Calculated properties

strontium- and tin-codoped wurtzite AlN, with 12.5% and 12.5% of cation sites occupied, respectively, stress-free, one quasi-random Al36Sr6Sn6N48 cell, single domain by r²SCAN (remark: not checked against measurements) -> elastic stiffness C11 289 GPa, elastic stiffness C12 119 GPa, elastic stiffness C13 96 GPa, elastic stiffness C33 288 GPa, elastic stiffness C44 83 GPa
Se-site Re in free-standing 2H-WSe2 single layer by rev-vdW-DF2 -> charge state with the lowest formation energy at midgap E_F 0.00 e
amorphous In-Ga-Zn-O (In:Ga:Zn = 10:1:1), In atom (bonded to 5 O; 3.81 Å from the defect) at an O vacancy holding two H (charge 0; as two H on metals; the missing O was bonded to 3 In and 1 Zn; nearest metals In at 2.1 Å, In at 2.2 Å, Zn at 2.3 Å, In at 3.1 Å and In at 3.2 Å) by LAK on r²SCAN geometries (remark: such values missed their lab check, which had only other elements; a learned potential made the glass) -> ¹¹⁵In quadrupole coupling C_Q (eQV_zz/h) -135 MHz
amorphous InGaZnO4 of low density (4.75 g/cm³), In atom (bonded to 4 O; to 5 O without the defect; 2.29 Å from the defect) at an O vacancy (charge 0; the missing O was bonded to 2 In and 1 Ga; nearest metals Ga at 1.4 Å, In at 1.7 Å, In at 2.3 Å, Ga at 3.3 Å and Zn at 3.8 Å) by LAK on r²SCAN geometries (remark: such values missed their lab check, which had only other elements; a learned potential made the glass) -> ¹¹⁵In quadrupole coupling C_Q (eQV_zz/h) -328 MHz
single gas-phase pair of neutral O and F atoms, lowest electronic state found, relative to the separate atoms by scalar-relativistic r²SCAN (remark: not checked against measurements) -> interatomic potential energy U(r) at r = 0.3 Å 770.3 eV, interatomic potential energy U(r) at r = 0.35 Å 534.4 eV, interatomic potential energy U(r) at r = 0.4 Å 374.1 eV, interatomic potential energy U(r) at r = 0.45 Å 263.9 eV, interatomic potential energy U(r) at r = 0.5 Å 186.9 eV, interatomic potential energy U(r) at r = 0.6 Å 94.54 eV
splitting of the silicon–hydrogen bond of SiH2(GeH3)–H (a cluster mimicking SiGe) by solvent water, 3 further explicit waters, in pure water, direct path with no adduct by PBE0-D3(BJ)/SMD//B3LYP-D4 (remark: this method missed its lab check) -> Gibbs free energy of activation ΔG‡ at 25 °C for the greatest climb from the reactants or any previously reached minimum 120.0 kJ/mol, log10(k_Eyring/s⁻¹) per bond at 25 °C in pure water -8.2
single Mo interstitial in silicon-rich amorphous SiN:H with 13% H content, charge 0, mean over cells by HSE06 on r²SCAN geometries (remark: not checked against measurements; the glass is a bond-switching model; a lower path may be missing) -> migration barrier over 10 Å from the lowest-energy site 4.13 eV
vacancy-compensated Sr-doped Hf0.5Zr0.5O2 (monoclinic, P21/c) with 3.12% Sr on cation sites and 1.56% vacancies on O sites, clamped to the polar phase's (001) plane at -2% biaxial strain, in its own lowest orientation, one quasi-random Zr16Hf15SrO63 cell by r²SCAN (remark: not checked against measurements) -> mean static dielectric constant at fixed strain 18.1, static relative permittivity perpendicular to the film plane, strain held fixed, long axis along the normal and twofold axis lying in the plane 15.7, average ion-clamped dielectric constant ε_∞ 4.69, lowest eigenvalue of the clamped static dielectric tensor 15.3, middle principal static relative permittivity at fixed strain 19.3, largest principal static ε_r at constant strain 19.8
monoclinic hafnium dioxide, Au in an interstitial position, in its lowest form at each charge by DD-r²SCAN (remark: a doubtful state; not checked against measurements) -> lowest principal value of the force dipole tensor at defect charge q = -1, Fermi level at the top of the valence band (positive when it dilates the crystal) 10.1 eV, middle eigenvalue of the elastic dipole tensor, charge state -1, E_F at the valence band maximum (positive for lattice expansion) 19.6 eV, P_max(q = -1, E_F = E_VBM), largest eigenvalue of the elastic dipole tensor (positive = expansion) 24.4 eV
monoclinic (P21/c) ZrO2 with Sc on 6.25% of the cation sites and F on 3.12% of the anion sites, stress-free, one quasi-random Zr30Sc2O62F2 cell by r²SCAN+rVV10 -> average effective coordination number of Sc 6.8, mean bond distance of Sc to its bonded neighbours 2.147 Å, average effective coordination number of Zr 6.7, mean bond distance of Zr to its bonded neighbours 2.141 Å, average effective coordination number of O 3.5, mean bond distance of O to its bonded neighbours 2.141 Å
gaseous GeH2(OH)2⁻, doublet, anion of: dihydroxygermane by ωB97X-D3(BJ) (remark: the ion is at best metastable) -> bond angle ∠(O–Ge–O) 153 °
dissociative attachment process e + SnCl3(OH) → Cl⁻ + SnCl2(OH) in the gas phase by ωB97M-V//ωB97X-D3(BJ) (remark: not checked against measurements) -> reaction threshold energy from thermochemistry at 0 K 0.02 eV
a single Rh adatom at a B step (with a triangular microfacet) of Rh(111) by RPBE (remark: the same calculation in r2SCAN+rVV10 missed its lab check on metal adatoms) -> E_ads at the step foot (vs. free atom, negative = bound) -4.452 eV
magnesium- and germanium-codoped wurtzite AlN, with 8.33% and 8.33% of cation sites occupied, respectively, stress-free, one quasi-random Al40Mg4Ge4N48 cell by HSE06 -> ε_11^S (static, ⊥ c) 7.95, ε_33^S (static) 9.34
Ga-Zn-O in the amorphous phase (Ga:Zn at. ratio 5:1), O atom (bonded to 3 Ga; 2.76 Å from the defect) at an O vacancy (charge 0; the missing O was bonded to 3 Ga; nearest metals Ga at 1.5 Å, Ga at 1.6 Å, Ga at 2.2 Å, Ga at 3.4 Å and Ga at 3.7 Å) by LAK on r²SCAN geometries (remark: such values missed their lab check; a learned potential made the glass) -> ¹⁷O quadrupole coupling C_Q (eQV_zz/h) 5.28 MHz
an isolated pair of neutral B and Y atoms, lowest electronic state found, head-on collision, by centre-of-mass energy by scalar-relativistic CCSD(T) (remark: not checked against measurements) -> r_min at 1000 eV 0.3743 Å, r_min at 3000 eV 0.2274 Å